DFT results

compound; space group; method; calculated band gap [eV]
AlPS4; C2/m; HSE06+D3; 3.17